B2GP-PLYP-D3(BJ)//ωB97X-D3(BJ) run on gas-phase dissociative ionization e⁻ + GeMe3Br → GeMe2Br⁺ + CH3 + 2 e⁻ (remark: not checked against measurements) finished: thermochemical threshold at 0 K = 10.17 eV
PBE0-D3(BJ)//ωB97X-D3(BJ) run on the gas-phase dissociative electron attachment e⁻ + Ta(O)H → TaO + H⁻ (remark: not checked against measurements; a ground state's spin is unsure) finished: thermochemical threshold at 0 K = 2.08 eV